HSE06 (relaxed in HSE06) predicts that interstitial O in a non-crystalline In-Ga-Zn mixed oxide (In:Ga:Zn = 3:2:1 by moles of metal) (at a site where it rests at charge 0 as a peroxide ion, with O bonded to Ga at 1.89 Å, Ga at 2.06 Å, and O bonded to Ga at 2.08 Å, In at 2.15 Å, In at 2.34 Å) (remark: a learned potential made the glass; not checked against measurements, and a related check on crystals missed; one site in one model) has a transition level below conduction band (0/-1) of 0.45 eV, a transition level below conduction band (-1/-2) of 0.91 eV, a transition level above valence band (0/-2) of 1.92 eV, a transition level above valence band (0/-1) of 2.15 eV and a transition level above valence band (-1/-2) of 1.69 eV.

ωB97X-D3(BJ) predicts that gaseous Nb(OH)4 (name: tetrahydroxoniobium) has a Nb-O distance (center to ligand) of 1.912 Å, a smallest O-Nb-O angle of 99 degrees and a largest O-Nb-O angle of 130 degrees.

transition-state theory on optB88-vdW//r2SCAN+rVV10 predicts that the reaction N-H* + MoO2Cl2 → N-MoO2Cl* + HCl at a full inhibitor layer of phenol (bound by phenol → C6H5O* + H*; 1.7 per nm²), less one molecule per cell, on non-crystalline Si3N4 with 4.3 surface NH2 and 4.3 surface NH per square nanometer (1.16 nm² cell, gas at 10 Pa) (remark: not checked against measurements; its edge-sharing tetrahedra may be unusually reactive; one patch of a glass that a learned potential made; the slab has a lower form; with estimated vibrations) has a Arrhenius activation energy of the reaction from the adsorbed state (400 °C) of 0.93 eV, a log10 of the rate constant of the reaction from the adsorbed state in s⁻¹ (400 °C) of 6.3 and a log10 of the reaction probability per collision (400 °C) of -1.7.

RPBE on r2SCAN+rVV10 geometries predicts that an orthorhombic (Pca2_1) Hf0.5Zr0.5O2(001) ferroelectric capacitor with Ti-terminated TiN(111) electrodes at zero bias (8 cation planes thick, ordered alloy, rock-salt TiN strained to fit the film, abrupt single-domain model, polarization counted from cubic fluorite, with 1/6 O removed for each outermost cation at its top interface, polarized away from the top interface) (remark: not checked against measurements; the film became distorted at an interface) has an out-of-plane electric field in the film (negative if it opposes the polarization) of -1.5 MV/cm.

PBE0-D3(BJ)//ωB97X-D3(BJ) gives the gas-phase dissociative ionization e⁻ + PH2(NHMe) → PH2⁺ + NHMe + 2 e⁻ (remark: not checked against measurements) a thermochemical threshold energy at 0 K of 12.93 eV.

B2GP-PLYP-D3(BJ)//ωB97X-D3(BJ) predicts that the Co(CO) + H channel of gas-phase CoH(CO) dissociation (remark: not checked against measurements) has a bond dissociation energy at 0 K of 3.20 eV.

HSE06 predicts that the hydrogen-hydrogen pair (H_{i}–H_{i}) in rutile (titanium dioxide) (charge 0, spin 1, about C1 symmetry, nucleus: O with 3 Ti at 1.87 to 2.02 Å, 2.02 Å from the atom with the most spin, mean of 2 alike) has a principal ¹⁷O hyperfine value (smallest in size) of 0.15 MHz, a principal ¹⁷O hyperfine value (middle in size) of 4.01 MHz, a principal ¹⁷O hyperfine value (largest in size) of 4.90 MHz and a core-polarization part of the isotropic ¹⁷O hyperfine coupling of -0.54 MHz.

LAK on r2SCAN geometries gives an O atom (bonded to 1 In and 2 Ga; 3.97 Å from the defect) at interstitial H (charge +1; as a hydroxyl; nearest metals Ga at 2.4 Å, In at 2.5 Å, In at 2.7 Å, In at 2.9 Å and In at 3.0 Å) in amorphous InGaZnO4 (a-InGaZnO4) (remark: such values missed their lab check; a learned potential made the glass) a quadrupole coupling C_Q of ¹⁷O of 3.53 MHz.

r2SCAN predicts that Al at the Σ5 (310)[001] symmetric tilt grain boundary in bcc Mo (most stable interstitial site, one solute atom per 0.78 nm²) (remark: this method missed its lab check) has a segregation energy from a substitutional site in bulk Mo (negative if bound) of 1.54 eV.

LDA gives La-doped wurtzite AlN with La on 33.3% of cation sites (stress-free, one quasi-random Al32La16N48 cell, single domain) (remark: the same calculation in r2SCAN+rVV10 missed its lab check) a piezoelectric constant d33 of 11.9 pm/V, a piezoelectric constant d31 of -6.9 pm/V, a piezoelectric constant d15 of -22.6 pm/V and a piezoelectric constant d33,f of a clamped film (along c) of 5.74 pm/V.

ωB97M-V//ωB97X-D3(BJ) predicts that the gas-phase dissociative electron attachment e⁻ + WCl → W⁻ + Cl (remark: not checked against measurements) has a thermochemical threshold energy at 0 K of 3.22 eV.

ωB97M-V/SMD//B3LYP-D4 gives the aqueous oxidation of the Si-Si bond of Si(SiH3)F2-SiH3 (a cluster model of silicon) by HOCl (3 further explicit waters, etchant at 1 mol/L, multistep oxidation) (remark: this method missed its lab check) a Gibbs energy of the reactant complex relative to the separated reactants (25 °C) of 19.6 kJ/mol, a Gibbs energy of the intermediate relative to the separated reactants (adduct, 25 °C) of 33.5 kJ/mol, a Gibbs energy of the second transition state relative to the separated reactants (Si-O forms, Si-Si breaks and O-Cl breaks, 25 °C) of 63.3 kJ/mol and a Gibbs energy of the product complex relative to the separated reactants (25 °C) of -465.0 kJ/mol.

ωB97M-V//ωB97X-D3(BJ) gives the gas-phase dissociation Ir(MeCp)(C2H4)2⁻ → Ir(C2H4)2⁻ + MeCp (remark: not checked against measurements; the ion is at best metastable) a dissociation energy at 0 K of 2.41 eV.

PBE0-D3(BJ)/SMD//B3LYP-D4 with no outer waters gives the aqueous complexation reaction [In(H2O)6]³⁺ + C3H6NO3⁻ = [In(C3H6NO3)(H2O)4]²⁺ + 2 H2O (ligand, in any protonation state: L-serinate) (remark: the same calculation in ωB97M-V/SMD missed its lab check; the method's mean absolute error on like measurements is 8.8 log units) a log10 of the binding constant at 25 °C of 20.2.

HSE06 gives N migration by the vacancy mechanism in theta-Al2O3 (C2/m) (path: the lowest for long-range travel along one line, on O's site, paired with a vacancy of O, charge +1) (remark: a rival form or path lies close; not checked against measurements) a lowest principal value of the saddle's elastic dipole less the ground state's orientation average (positive if it expands the crystal) of -22.6 eV, a middle principal value of the saddle's elastic dipole less the ground state's orientation average (positive if it expands the crystal) of 8.7 eV and a highest principal value of the saddle's elastic dipole less the ground state's orientation average (positive if it expands the crystal) of 12.4 eV.

HSE06 gives an O-O dimer formed by self-trapped holes (peroxide, defect charge +2) in an amorphous oxide with cation ratio In:Ga:Zn = 10:1:1 (on atoms within a few Å of an O site at the top of the valence band, originally bonded to Ga at 1.89 Å, In at 2.10 Å, In at 2.25 Å, In at 2.38 Å, Fermi level at the conduction band minimum, against the perfect film) (remark: a learned potential made the glass; not checked against measurements, and a related check on crystals missed; one site in one model; includes a lasting rearrangement of the glass) a formation energy (charge +2) of 2.37 eV.